DFT results

With r2SCAN meta-GGA, we obtain for Zr₂MnAl₃ [R3̄m, No. 166] (remark: the magnetic order is undecided) a magnetic moment per atom of 0.00 μ_B/atom. Calculations on Li₂CaTiO₄ [I4̄2m, No. 121] with r2SCAN meta-GGA yield a magnetic moment per atom of 0.00 μ_B/atom. With r2SCAN meta-GGA, we obtain for Al4TiO8 [C2/m] a magnetic moment per atom of 0.00 μ_B/atom. Calculations on Au3AlO2 [R-3m] with r2SCAN meta-GGA yield a magnetic moment per atom of 0.00 μ_B/atom. With r2SCAN meta-GGA, we obtain for Hf₂TaN₃ [P3̄m1, No. 164] a magnetic moment per atom of 0.00 μ_B/atom. With r2SCAN meta-GGA, we obtain for Sc₄N₃Br [R3̄m, No. 166] (remark: the magnetic order is undecided) a magnetic moment per atom of 0.07 μ_B/atom. With r2SCAN meta-GGA, we obtain for NiPd₃Cu₂In₂ [C2/m, No. 12] a magnetic moment per atom of 0.00 μ_B/atom. With r2SCAN meta-GGA, we obtain for LaMgGe [P4/nmm] a magnetic moment per atom of 0.27 μ_B/atom. With r2SCAN meta-GGA, we obtain for LuAlO3 [Pnma] a magnetic moment per atom of 0.00 μ_B/atom. Calculations on ScRh₂Sb [I4/mmm, No. 139] with r2SCAN meta-GGA yield a magnetic moment per atom of 0.00 μ_B/atom. Calculations on KAlTi₂N₄ [R3̄m, No. 166] with r2SCAN+rVV10 yield a magnetic moment per atom of 0.00 μ_B/atom. With r2SCAN+rVV10, we obtain for ilmenite-type lithium metaarsenate a magnetic moment per atom of 0.00 μ_B/atom. Calculations on K₃Cu₂Au₁₁ [C2/m, No. 12] with r2SCAN meta-GGA yield a magnetic moment per atom of 0.00 μ_B/atom. Calculations on La₇Sc₈ThO₂₄ [Pm, No. 6] with HSE06 hybrid DFT yield a magnetic moment per atom of 0.00 μ_B/atom. With r2SCAN meta-GGA, we obtain for Sr2ZnSi [P21/m] a magnetic moment per atom of 0.00 μ_B/atom. With r2SCAN+rVV10, we obtain for InBrCl₂ [C2/m, No. 12] a magnetic moment per atom of 0.00 μ_B/atom. Calculations on Cs₃RbTaO₄ [Ima2, No. 46] with r2SCAN+rVV10 (remark: the magnetic order is undecided) yield a magnetic moment per atom of 0.07 μ_B/atom. Calculations on ZnGeS₂ [P3̄m1, No. 164] with r2SCAN+rVV10 yield a magnetic moment per atom of 0.00 μ_B/atom. With HSE06 hybrid DFT, we obtain for LiCuAl₂S₄ [P4̄m2, No. 115] a magnetic moment per atom of 0.00 μ_B/atom. With r2SCAN meta-GGA, we obtain for Mg₂Zn₂CrN₄S [C2, No. 5] a magnetic moment per atom of 0.00 μ_B/atom. Calculations on CuZn₂Al₃O₈ [R3̄m, No. 166] with r2SCAN meta-GGA yield a magnetic moment per atom of 0.00 μ_B/atom. With HSE06+D3, we obtain for cinnabar-type mercury selenide [P3₂21, No. 154] a magnetic moment per atom of 0.00 μ_B/atom. Calculations on Bi12ZrO20 [I23] with r2SCAN meta-GGA yield a magnetic moment per atom of 0.00 μ_B/atom. With r2SCAN+rVV10, we obtain for GaAl₂As₃ [I4̄m2, No. 119] a magnetic moment per atom of 0.00 μ_B/atom. With HSE06 hybrid DFT, we obtain for magnesium fluoride (MgF₂) [P3̄m1, No. 164] a magnetic moment per atom of 0.00 μ_B/atom. Calculations on Na2HgGeO4 [Pc] with r2SCAN meta-GGA yield a magnetic moment per atom of 0.00 μ_B/atom. With r2SCAN meta-GGA, we obtain for KBa7In4Nb4O24 [P-43m] a magnetic moment per atom of 0.00 μ_B/atom. Calculations on KGaMo3O8 [P63mc] with r2SCAN meta-GGA yield a magnetic moment per atom of 0.00 μ_B/atom. Calculations on Hg₃Zr₂Ti₃Br₁₀ [Cm, No. 8] with rev-vdW-DF2 yield a magnetic moment per atom of 0.00 μ_B/atom. With r2SCAN meta-GGA, we obtain for Ta₃Ga₂N₂ [P6̄m2, No. 187] a magnetic moment per atom of 0.00 μ_B/atom. With r2SCAN meta-GGA, we obtain for potassium metaantimonate (KSbO₃) [R3̄, No. 148] a magnetic moment per atom of 0.00 μ_B/atom. With r2SCAN+rVV10, we obtain for Ba4Nd4Cd4HF [I-4] (remark: 4f moments left out; the magnetic order is undecided) a magnetic moment per atom of 0.08 μ_B/atom.